Computed values

Within r²SCAN, Ga1 Ir1 Zr4 in No. 124 is found to have an occupation n_4d per Zr atom of 3.0, a normalized first moment of the occupied Zr 4d projected density of states about EF of -1.57 eV, an occupation n_5d per Ir atom of 7.9, a normalized first moment of the occupied Ir 5d projected density of states about EF of -3.41 eV, an occupation n_4s per Ga atom of 1.1 and a normalized first moment of the occupied Ga 4s projected density of states about EF of -6.43 eV.
Within r²SCAN, ordered Hf0.25Ti0.75O2 in No. 2 is found to have an occupation n_5d per Hf atom of 1.7, a hafnium 5d band centre (filled states only, valence band top at zero) of -3.61 eV, an occupation n_3d per Ti atom of 1.9, a titanium 3d band centre (filled states only, valence band top at zero) of -3.31 eV, an occupation n_2p per O atom of 4.9 and an oxygen 2p band centre (filled states only, valence band top at zero) of -2.62 eV.
Al1 Cr1 F6 Ga1 in No. 5 was studied in r²SCAN+U, where its Pugh's ratio B/G equals 2.60, its longitudinal wave velocity equals 3.87 km/s, its S-wave velocity VS equals 1.95 km/s, its mean acoustic wave velocity equals 2.19 km/s, its θD equals 264 K and its κph,min equals 0.71 W/m-K.
Sc6CoGa2 in P-62m was studied in r²SCAN, where its interband ε2 at 3 eV equals 12 and its interband ε2 at 5 eV equals 7.2.
Within r²SCAN, Al1 Cu1 Pt1 Zn1 in No. 216 is found to have an occupation n_5d per Pt atom of 9.2, a normalized first moment of the occupied Pt 5d projected density of states about EF of -4.15 eV, an occupation n_3d per Cu atom of 9.8, a normalized first moment of the occupied Cu 3d projected density of states about EF of -3.56 eV, an occupation n_3d per Zn atom of 10 and a normalized first moment of the occupied Zn 3d projected density of states about EF of -7.86 eV.
HfZrCo2Zn in Imm2 was studied in r²SCAN, where its N(EF) with SOC equals 0.53 per eV per atom and its binding energy per atom relative to free atoms (SOC included) equals 4.75 eV/atom.
Within r²SCAN, C2 S1 Sn1 Zr4 in No. 187 is found to have a volume per atom of 16.8 Å³/atom.
CaFe2(SeO3)4 in P1 was studied in r²SCAN+U, where its dNN(Se–O) equals 1.69 angstrom, its dNN(Fe–O) equals 1.97 angstrom and its dNN(Ca–O) equals 2.38 angstrom.
Be1 Ge1 Zr1 in No. 194 was studied in r²SCAN, where its ΔEf equals -0.71 eV/atom.
Br4 Hf1 I2 In2 in No. 12 was studied in r²SCAN+rVV10, where its occupation n_5s per In atom equals 2.0, its indium 5s band centre (filled states only, valence band top at zero) equals -2.44 eV, its occupation n_5p per In atom equals 0.8, its occupation n_5d per Hf atom equals 2.5, its occupation n_5p per I atom equals 5.2 and its iodine 5p band centre (filled states only, valence band top at zero) equals -1.69 eV.
Li1 Mo2 O8 Sb1 in No. 15 was studied in r²SCAN, where its stiffness coefficient c44 equals 34.0 GPa, its stiffness coefficient c55 equals 50.2 GPa, its stiffness coefficient c66 equals 45.3 GPa, its stiffness coefficient c15 equals 5.4 GPa, its stiffness coefficient c25 equals -3.2 GPa and its stiffness coefficient c35 equals 2.9 GPa.
Within r²SCAN, NbAl in Cmmm is found to have a L* of 77, a CIELAB a* (+ red, − green) of 2, a colour coordinate b* of 6 and a C* value in CIELAB color space of 7.
Al2 Co3 Y1 in No. 191 was studied in r²SCAN, where its Fermi-level density of states equals 0.53 per eV per atom.
Within r²SCAN, La2 Mn1 Si2 in No. 12 is found to have an average partial charge on lanthanum by Bader partitioning of 1.27 e, an average partial charge on manganese by Bader partitioning of 0.26 e and an average partial charge on silicon by Bader partitioning of -1.40 e.
Within r²SCAN+U, Mg1 Ni4 O9 in No. 13 is found to have an occupation n_3d per Ni atom of 8.1, a nickel 3d band centre (filled states only, valence band top at zero) of -3.59 eV, an occupation n_2p per O atom of 4.7 and an oxygen 2p band centre (filled states only, valence band top at zero) of -4.12 eV.
As2 Ca1 O6 in No. 193 was studied in r²SCAN, where its effective mass of electrons equals 0.52 m₀.